First-principles data

4H-carborundum, B_C-Mg_Si associate, 4H polytype, charge -2, spin 1/2, on the quasi-cubic site of C and the quasi-cubic site of Si, about C3v symmetry, nucleus: Si with 1 B at 1.89 Å and 3 C at 1.89 to 1.92 Å, 1.89 Å from the atom with the most spin, mean of 3 alike by DFT-HSE06 (remark: the isotropic part lacks core polarization) → isotropic part of the ²⁹Si hyperfine tensor 29.2 MHz, anisotropic part b of the silicon-29 hyperfine interaction (where A∥ = a + 2b) 1.49 MHz
amorphous oxide with a metal composition of In:Ga:Zn = 4:1:1, O atom (bonded to 2 In and 1 Ga at 1.84 to 2.14 Å), defect-free, quenched sample 7 by r²SCAN with semicore states (remark: such values missed their lab check; a learned potential made the glass) → ¹⁷O QCC (C_Q) 5.29 MHz
adlayer of P(CH₃)₃ on Al/Cu-terminated η2-CuAl(001) (axes b < c < a), 1.23 nm² cell by rev-vdW-DF2 → work function Φ at 0.8 nm⁻² 3.12 eV, mean atoms-in-molecules (Bader) net charge per adsorbate at 0.8 per square nanometre -0.09 e, work function Φ at 1.6 nm⁻² 2.55 eV, mean atoms-in-molecules (Bader) net charge per adsorbate at 1.6 per square nanometre -0.14 e, work function Φ at 2.4 nm⁻² 2.15 eV, mean atoms-in-molecules (Bader) net charge per adsorbate at 2.4 per square nanometre -0.17 e
zinc-blende GaAs (F-43m), Sn on Ga's site next to Zn on Ga's site, charge 0, atom: Sn with 4 As at 2.58 to 2.61 Å, part of the defect by HSE06 ΔSCF on r²SCAN geometries (remark: such values missed their lab check, which had only other elements; one k-point can split like atoms by about 0.3 eV) → Sn 3d core-level binding energy shift relative to substitutional Sn on the Ga site in charge state +1 -0.28 eV
unsupported w-GaN(0001) film (P6_3mc, 6 cation layers), 2×2 cell, with 1 × (OH⁻ added on the positive face and H⁺ added on the negative face) per 35 Å² cell by LDA on r²SCAN+rVV10 geometries (remark: not checked against measurements; unsure, as the film's gap is nearly or fully closed in r2SCAN+rVV10; without spin, though a triplet is lower in r2SCAN+rVV10; it may have no barrier to the lower form; sensitive to the arrangement of H; only metastable) → E_vac at the face with positive polarisation charge referenced to E_vac at the face with negative polarisation charge -2.29 eV
the reaction Rh(cod)(Cp)* → Rh(Cp)* + cod* on Rh(111) precovered with 7.6 CO per nm², 1.57 nm² cell, cod: 1,5-cyclooctadiene by rev-vdW-DF2 (remark: this method missed its lab check on clean surfaces' barriers; the barrier may be too high, as the path starts above the reactants' lowest state; DFT didn't follow the whole path) → activation barrier relative to the adsorbed reactant 2.29 eV
zinc monoxide, Sb_Zn, net spin 0 μB at charge +3 and 1 μB at charge +2, in a metastable form at charge +2 by DFT-HSE06 (remark: one charge is never the lowest (negative U); from an extrapolated curve; such barriers missed their lab check, and real ones can be far lower) → classical electron-capture energy barrier from the crossing of the configuration-coordinate curves, initial charge +3 0.00 eV, activation barrier for capture of an electron at charge +3, Marcus model 0.00 eV, non-radiative hole-capture barrier by Marcus theory, starting from charge state +2 0.28 eV
FeCl₂(101̄4), reaction Fe(NH3)2* + 2 Cl* → Fe vacancy + FeCl2(NH3)2(g) at a top Fe atom (originally bonded to 5 Cl), 1.50 nm² cell by r²SCAN+rVV10 (remark: not checked against measurements; includes a rearrangement of the surface; the vacancy's form may be peculiar to r2SCAN+rVV10) → desorption energy of the etching product 2.12 eV
clean Ge(111)-(2×2) with adatoms, reaction SbH3(g) → SbH2* + H* (dissociative adsorption; SbH2 goes to the Ge adatom and H to the Ge rest atom) at an adatom and the nearest rest atom (bare Ge and bare Ge), 1.66 nm² cell by r²SCAN+rVV10 (remark: this method missed its lab check on barriers; a barrierless path may exist; a lower path may exist) → activation barrier relative to the adsorbed state 0.28 eV, saddle-point energy relative to the separated reactants -0.05 eV, reverse activation barrier E_a(rev) 1.28 eV, E_a,overall (largest energy increase from any state to a later one) 0.28 eV
HfSiO4 (I41/amd), Sn on Hf's site, net spin 1 μB at charge +1 and 0 μB at charge 0 by HISS (remark: such values missed their lab check) → vertical emission energy for recombination of a conduction band electron with the defect in charge state +1 5.94 eV, vertical absorption energy for exciting a valence band electron to the defect at charge +1 2.26 eV
SiO₂/4H-SiC(11̄00) stack, O atom (bonded to 1 C at 1.34 Å and 1 Si at 1.64 Å with an angle of 139°; bonded to the added C; 1.3 Å into the amorphous SiO2 from the interface) at interstitial C (charge -1; spin moment 1 μB; 1.2 Å into the amorphous SiO2 from the interface) in a stack by r²SCAN ΔSCF on HSE06 geometries (remark: atoms' shifts narrowly missed their lab check; one small model of the interface; the mean of any spin-split line) → E_B(O 1s, with defect) − E_B(O 1s, same atom without defect) -0.14 eV
a-InZnO (In:Zn = 1:1), Zn atom (bonded to 4 O; 3.75 Å from the defect) at an O vacancy (charge +2; the missing O was bonded to 4 In; nearest metals In at 2.2 Å, In at 2.3 Å, In at 2.4 Å, In at 2.8 Å and Zn at 3.2 Å) by DFT-r2SCAN (remark: not checked against measurements; a learned potential made the glass; without the cell's charged background, about 0.2 eV higher per unit of positive charge; with the core hole its sign may differ) → initial-state ΔBE(Zn 1s) vs. the Zn mean in the defect-free film 0.46 eV, initial-state Zn 1s core-level binding energy shift relative to the same atom in the defect-free structure 0.21 eV
a-GaZnO (Ga:Zn = 5:1), O atom (bonded to 4 Ga at 1.85 to 2.18 Å), defect-free, quenched sample 4 by r²SCAN with semicore states (remark: such values missed their lab check; a learned potential made the glass) → ¹⁷O QCC (C_Q) 4.18 MHz
amorphous oxide with a metal composition of In:Ga:Zn = 2:1:3, O atom (bonded to 4 Zn; 3.25 Å from the defect) at an O vacancy (charge 0; the missing O was bonded to 1 Ga and 3 Zn; nearest metals Ga at 1.6 Å, Zn at 1.7 Å, Zn at 1.9 Å, Zn at 2.4 Å and Zn at 3.4 Å) by DFT-r2SCAN (remark: not checked against measurements; a learned potential made the glass; with the core hole its sign may differ) → initial-state ΔBE(O 1s) vs. the O mean in the defect-free film -0.01 eV, initial-state O 1s core-level binding energy shift relative to the same atom in the defect-free structure -0.11 eV
trinickel aluminide (Pm3̄m), V_Al–I complex by DFT-r2SCAN (remark: not checked against measurements; run without spin, though r2SCAN would give the crystal moments; the lowest interstitial has a host atom off its site, which may take a high barrier to reach; in the undisturbed crystal it would dissolve less, bind to vacancies much more strongly and perhaps move faster; the small cell strains the interstitial, raising its energy) → common logarithm of the vacancy content per matrix atom that puts half of the I in I–vacancy complexes at 100 °C -86.7, common logarithm of the vacancy content per matrix atom that puts half of the I in I–vacancy complexes at 400 °C -47.4, common logarithm of the vacancy content per matrix atom that puts half of the I in I–vacancy complexes at 800 °C -29.2
a-SiO₂ surface, F surface density 4.1 nm⁻², ligand transfer F* + AlH(CH3)2 → H* + AlF(CH3)2, which hands H to a top Si atom (originally bonded to 3 O and 1 F), 1.45 nm² cell by transition-state theory on rev-vdW-DF2//r²SCAN+rVV10 (remark: r2SCAN+rVV10 missed its lab check on barriers; a higher saddle may lie on the way; one patch of a glass that a learned potential made; the surface is metastable, as it has a lower form) → log10 of the reaction rate per free site (s⁻¹) from the gas at 1 Torr and 150 °C 1.6, log10 of the reaction rate per free site (s⁻¹) from the gas at 1 Torr and 250 °C 1.3, log10 of the reaction rate per free site (s⁻¹) from the gas at 1 Torr and 350 °C 1.2, log10 of the rate constant (s⁻¹) from the adsorbed state at 150 °C 6.9, log10 of the rate constant (s⁻¹) from the adsorbed state at 250 °C 7.8, log10 of the rate constant (s⁻¹) from the adsorbed state at 350 °C 8.3
O interstitial in amorphous Ga-Zn-O (Ga:Zn = 2:1), mean over 3 sites with 3 Ga around the defect's anion, Fermi level at the conduction band minimum, against ½O2 by DFT-HSE06 (remark: a learned potential made the glass; not checked against measurements, and a related check on crystals missed) → defect formation energy, q = -2 -1.97 eV
Mg substituting for Al at the Σ5 (310)[001] symmetric tilt grain boundary in θ-CuAl2, substituting on the most open Al site, one solute atom per 0.91 nm² by DFT-r2SCAN (remark: not checked against measurements) → solute binding energy relative to a substitutional site in bulk CuAl₂, negative if bound -0.41 eV
β-Si3N4 (P63/m), Mg on Si's site next to Si on N's site, on the N site with 3 Si neighbours at a mean 1.73 Å, net spin 1 μB at charge 0 and 0 μB at charge -1, in a metastable form at charge -1 by DD-r²SCAN → (0/1-) thermodynamic transition level above the valence band edge 4.54 eV, (0/1-) thermodynamic transition level below the conduction band edge 2.41 eV
pristine Mo(110), band of the C-H stretch of CH bonded to two C and Ru (5 modes per cell) at the reacting site after the step RuCp2 → Ru(C5H5)* + C5H5*, 1.1 nm² cell by rev-vdW-DF2 (remark: not checked against measurements; the product may have lower forms) → per-cell infrared absorption intensity for light polarized normal to the surface 1.9 km/mol
amorphous In₂O₃ (a-In₂O₃), In atom (bonded to 6 O; 2.50 Å from the defect) at interstitial H (charge +1; as a hydroxyl; nearest metals In at 2.4 Å, In at 2.4 Å, In at 2.5 Å, In at 2.7 Å and In at 3.5 Å) by HSE06 on r²SCAN geometries (remark: such values missed their lab check, which had only other elements; a learned potential made the glass; the structure isn't a minimum in HSE06) → ¹¹⁵In quadrupole coupling C_Q (eQV_zz/h) 96 MHz
BaTiO₃-based perovskite alloy with 1 Y on the Ba sublattice and 1 Al on the Ti sublattice per 8 formula units, one quasi-random cell, stress-free, space group Cm, pseudocubic axes a ≤ b ≤ c by DFT-PBEsol (remark: the same calculation in r2SCAN+rVV10 missed its lab check; the cell is polar, so this may be a frozen ferroelectric's response) → soft TO mode frequency for E ∥ a 64 cm-1, soft-mode frequency along the b axis 64 cm-1, soft phonon frequency for polarization along c 79 cm-1, soft-mode fraction of the ionic dielectric constant along a 0.22, soft-mode dielectric strength normalised to the sum over all polar phonons (E ∥ b) 0.22, soft-mode fraction of the ionic dielectric constant along c 0.14
OH/H-terminated Si(100)-(2×1) (one of each per dimer, all OH on the same side of the dimer row), band of the Hf-O stretch of O bonded to Hf and Si (mixed with the motion of the slab's own bonds; Si-O stretch of O bonded to Hf and Si; one mode per cell) at the reacting site before the step O-H* + O-HfCl3* → (O)2HfCl2* + HCl (earlier: HfCl4 binds at O-H and loses Cl as HCl), 1.2 nm² cell by DFT-PBEsol (remark: not checked against measurements) → per-cell infrared absorption intensity for light polarized normal to the surface 2.2 km/mol
zinc-blende SiGe (F4̄3m), Co_Si, an ordered alloy, charge 0, spin 1/2, about C3v symmetry, nucleus: Si with 4 Ge at 2.39 to 2.40 Å, 3.92 Å from the atom with the most spin, mean of 3 alike by DFT-HSE06 (remark: may be spin-contaminated; the isotropic part lacks core polarization) → weakest principal silicon-29 hyperfine coupling -7.10 MHz, intermediate-magnitude principal value of the ²⁹Si hyperfine tensor -8.74 MHz, ²⁹Si principal hyperfine coupling constant of largest magnitude -9.25 MHz
InSb (F-43m) with Se replacing 1.56% of the Sb atoms (2.3×10²⁰ cm⁻³), periodic array of neutral dopants, at the undoped r2SCAN+rVV10 lattice, no spin-orbit coupling by DFT-r2SCAN (remark: not checked against measurements) → ratio of free-electron concentration to dopant concentration 1
Co at the coincidence interface between Ir(111) and bilayer graphene, substituting on the most compressed Ir site, one solute atom per 0.83 nm², matched at 13:16 surface cells, rotated by 13.9°, graphene strained by -0.5% and -0.5% by r²SCAN+rVV10 (remark: not checked against measurements; an idealized interface, with no sites tried inside the graphene) → segregation energy from substitutional solution in bulk iridium (negative when the solute is bound) -0.33 eV
the gas-phase ion-pair formation e⁻ + TaCl4(NMe2) → TaCl4⁻ + NMe2⁺ (rearranged) + e⁻ by PBE0-D3(BJ)//ωB97X-D3(BJ) (remark: not checked against measurements; a ground state's spin is unsure) → 0 K thermochemical threshold energy 7.26 eV
clean MgO(100) slab, ligand transfer O* + SiF4 → O-SiF3* + F*, which hands F to a top Mg atom (originally bonded to 5 O), 1.41 nm² cell by rev-vdW-DF2//r²SCAN+rVV10 (remark: not checked against measurements; a halogen has also taken the site of a surface O) → reaction energy relative to the separated reactants, at the most favorable site found -1.27 eV
GaAlAs2 (P-4m2) with Mg on 3.12% of the Al sites (3.4×10²⁰ cm⁻³), ordered alloy, periodic array of neutral dopants, at the undoped r2SCAN lattice, no spin-orbit coupling by DFT-r2SCAN (remark: not checked against measurements) → ΔE_V on doping (host-core aligned) 0.049 eV, Bloch character retained by the valence band edge 94 %, Mg character of the VBM 0.4 %, dopant-induced CB edge shift (host-core reference) 0.020 eV, Bloch spectral weight of the CB edge 99 %, projection of the CBM state onto Mg 0.0 %
corundum (aluminum(III) oxide), Na_Al, net spin 3 μB at charge +1 and 2 μB at charge 0 by r²SCAN + one-dimensional multiphonon theory with HSE06 coupling (remark: the spin is unsure; such values missed their lab check badly, and real capture can be far faster) → direct nonradiative multiphonon hole capture cross section at T = 300 K, initial charge state 0 4.6e-16 cm²
iridium(IV) oxide (P4₂/mnm), iodine hopping between interstitial positions, in the fastest direction, along [001], under 1 bar of I2, as if the solution stayed dilute and no compound formed by RPBE + harmonic transition-state theory on rescaled r²SCAN geometries and vibrations (remark: not checked against measurements; the small cell strains the interstitial, raising its energy; in at least one functional the barrier is too small to resolve; reaching this path from the most stable site may cost more) → log10 P (permeability in atoms/m/s, T = 100 °C) -103.6, log10 P (permeability in atoms/m/s, T = 400 °C) -50.0, log10 P (permeability in atoms/m/s, T = 800 °C) -25.1
InAlP2 (P-4m2), Ti on Al's site by DD-RSH-CAM (remark: less sure for a partly filled d or f shell; this method missed its lab check) → (1+/0) thermodynamic transition level above the valence band edge 0.53 eV, (1+/0) thermodynamic transition level below the conduction band edge 1.85 eV, (0/1-) thermodynamic transition level above the valence band edge 1.69 eV, (0/1-) thermodynamic transition level below the conduction band edge 0.69 eV